[HSE06+D3(BJ)] O vacancy plus N close to the interface between amorphous Al2O3 and a MoS2 monolayer, d_int = 1.5 Å (in a-Al2O3, from interface #1) (remark: one site in one model; shallow levels aren't counted; includes a wider rearrangement of the stack; the defect moves or rebonds away from this site; its depth differs with its charge): equilibrium charge state at EF = E_VBM of monolayer MoS2 = 2 e, most stable charge state for EF at the CBM of single-layer MoS2 = -1 e
[r²SCAN+rVV10] atomic N adsorbed on fluorinated α-Al2O3(0001), with 5.1 terminal F and 5.1 bridging F per nm², surface concentration 0.73E14 cm-2 (remark: a bond of the surface opens): E_def,surf = 2.44 eV, interaction term of the adsorption energy, with adsorbate and surface in their deformed geometries = -2.59 eV, nonlocal correlation contribution to the adsorption energy (dispersion) = -0.11 eV, change in zero-point vibrational energy on adsorption = 0.09 eV, top harmonic vibrational wavenumber of the adsorbate = 967 1/cm
[r²SCAN] zinc blende gallium monoarsenide, C–vacancy complex (C_As–V_As), charge 0, C1 symmetry, local vibrational mode: the 3rd highest of 3, mainly a stretch of Ga-C: harmonic vibrational frequency shift on substituting ¹³C for the defect's ¹²C = -18.9 1/cm
[GGA-PBEsol] (101)-oriented alpha-cristobalite SiO2 with 4.9 Q3 Si-OH surface sites per nm², band of the rock of CH3 bonded to N (mixed with the antisymmetric deformation of CH3 bonded to N; the 2nd highest in wavenumber of 4 such; one mode per cell) at the reacting site after the step O-H* + SiMe2(NMe2)2 → O-SiMe(NMe2)2* + CH4, computational cell 1.6 nm² in area (remark: such values missed their lab check in r2SCAN+rVV10; the product may have lower forms): harmonic vibrational frequency = 1236 1/cm
[RPBE//rev-vdW-DF2] adsorbed SiH3Cl → adsorbed SiH3 + adsorbed Cl on Co/Si-terminated CoSi(100) bearing 0.6 iPr-dad ligands per nm², 1.56 nm² cell, iPr-dad: 1,4-diisopropyl-1,4-diazabutadiene (remark: it may split as it lands): forward activation barrier from the adsorbed reactant = 0.49 eV
[HSE] orthorhombic hafnium(IV) oxide (Pca21), C–La complex (C_O–La_Hf), charge 0, spin 1/2, on the O site with 4 Hf at a mean 2.18 Å, about C1 symmetry, nucleus: Hf with 7 O at 1.99 to 2.61 Å and 1 C at 2.14 Å, 2.14 Å from the atom with the most spin (remark: the electron may be partly the host's own; the isotropic part lacks core polarization): isotropic component of the ¹⁷⁷Hf hyperfine tensor = -17.4 MHz, ¹⁷⁷Hf anisotropic hyperfine parameter b (A∥ = a + 2b) = 1.01 MHz
[r²SCAN] ZrC (Fm-3m), Rh migration by the vacancy mechanism, on Zr's site, paired with a vacancy of Zr (remark: not checked against measurements; a lower path may be missing; activation energies built on it missed their lab check): Em (3D) = 5.42 eV, maximum saddle-point energy of the dopant-moving jumps, with the lowest dopant–vacancy pair as zero = 4.98 eV
[LAK on r²SCAN geometries] a-In-Ga-O (cation ratio In:Ga = 1:5), O atom (bonded to 1 In and 2 Ga; 3.52 Å from the defect) at an O vacancy holding one H (charge +1; as H on metal; the missing O was bonded to 1 In and 2 Ga; nearest metals Ga at 1.7 Å, In at 2.1 Å, Ga at 2.3 Å, Ga at 3.2 Å and Ga at 3.4 Å) (remark: such values missed their lab check; a learned potential made the glass): ¹⁷O C_Q = 5.23 MHz
[ωB97M-V/SMD//B3LYP-D4] Si–O bond cleavage in SiF3-OHf(OH)3 (hafnium silicate cluster model) by OH⁻ in aqueous solution, microsolvated by 3 extra waters, 1 mol/L etchant, associative route (remark: this method missed its lab check; the metal has fewer neighbors than in many solids, so may react far more easily than its film; the metal may hold too few waters; forms with a further bridge, which can be much lower, were left out): free energy of activation ΔG_act (25 °C, max. rise from reactants or any prior minimum) = 44.3 kJ mol⁻¹, log10 of the pseudo-first-order Eyring rate constant per bond in s⁻¹ at 25 °C and 1 mol/L etchant = 5.0
[TASK] Au on Si's site near the interface of pseudomorphic Si0.75Ge0.25 on Si(001), interface 1, 2.1 Å into Si0.75Ge0.25, 4×Si coordination (remark: one site in one model): (0/-1) charge transition level above the VBM of Si0.75Ge0.25 = 0.24 eV
[r²SCAN-D4//ωB97X-D3(BJ)] gas-phase protolysis Ru(CH2CHCH2)2(cod) + HI → Ru(CH2CHCH2)(cod)I + CH3CHCH2, cod: 1,5-cyclooctadiene (remark: the same calculation in ωB97M-V missed its lab check on activation energies): singlet TS enthalpy at 298 K with respect to the isolated reactants (step 1 of 2) = 26.4 kJ mol⁻¹
[r²SCAN] Mn substituting for Al at the coincidence interface of Al3Sc(111) with N-terminated WC-type TaN(0001), solute at the most compressed of the Al sites, 0.87 nm² of interface per solute, matching 1:4 surface unit cells, rotated 0°, TaN at -1.6% and -1.6% strain (remark: not checked against measurements; an idealized interface, with no sites tried inside the TaN): segregation energy E_seg (zero: solute substituting in bulk Al3Sc, negative: bound) = -0.16 eV
[BEEF-vdW on rev-vdW-DF2 geometries] pristine (111) facet of Rh, ordered monolayer of the carboxylic acid C12H24O2 (R-COOH → RCOO* + ½ H2, R = undecyl), packing density 4.02 molecules/nm², 1 per supercell (remark: this kind of calculation missed its lab check; such changes were mostly too negative): work function shift ΔΦ on coating = -1.28 eV
[r²SCAN+rVV10] otherwise clean Si(001)-2×1, loss peak (mostly the antisymmetric Si-H stretch of SiH2 bonded to two Ge) in the infrared difference spectrum (after less before, reacting groups only, field normal to the surface, 20 cm-1 line width) of the step SiH2* → SiH* + H* (bridging neighbouring atoms of two dimers in one row (Ge and Ge)), 2.4 nm² cell (remark: not checked against measurements; the product may have lower forms): lost infrared intensity, normalised to one cell and quoted for a single line of matching height = 29 km/mol
[HSE] orthorhombic silicon carbodiimide nitride (Aea2), Er substituting for C (remark: this charge state isn't settled): closest erbium–nitrogen distance, charge state 0 = 2.04 Å, displacement of Er from the lattice site in charge state 0 = 1.72 Å, closest erbium–nitrogen distance, charge state -1 = 1.99 Å, displacement of Er from the lattice site in charge state -1 = 1.83 Å, closest erbium–nitrogen distance, charge state -2 = 2.03 Å, displacement of Er from the lattice site in charge state -2 = 1.81 Å
[DD-PBE0 on HSE06 geometries] wurtzite gallium mononitride, Li–Si complex (Li_Ga–Si_Ga), charge +1, spin 1, about C1 symmetry, nucleus: Si with 4 N at 1.73 to 1.80 Å, part of the defect, 3.87 Å from the atom with the most spin: N↑ − N↓ in the atom's Voronoi cell = -0.001 electrons